DFT results

MgAuZn2Se4 (I-42m), +2.4% biaxial strain in the (001) plane, other dimensions held by r²SCAN => density of states within about 0.2 eV of the Fermi level 0.667 states/eV per atom, energy relative to the unstrained cell 10.01 meV/atom, mean in-plane stress, positive in tension 2.564 GPa
TaAu3 (I4/mmm, No. 139) by GGA-PBEsol => density of states within about 0.2 eV of the Fermi level 0.370 states/eV per atom, mean Fermi velocity 5.459 10⁵ m/s, Drude plasma energy (mean over directions) 4.320 eV, Drude plasma energy (in the basal plane) 4.344 eV, Drude plasma energy (along c) 4.272 eV, resistivity times mean free path, ρλ (mean over directions) 15.82 10⁻¹⁶ Ω m²
Ca2RuZn6 (P-3m1, No. 164) by optB88-vdW => density of states within about 0.2 eV of the Fermi level 0.414 states/eV per atom
TaB (Cmcm), +1.5% uniaxial strain along [001] by mTASK => density of states within about 0.2 eV of the Fermi level 0.181 states/eV per atom, mean Fermi velocity 7.227 10⁵ m/s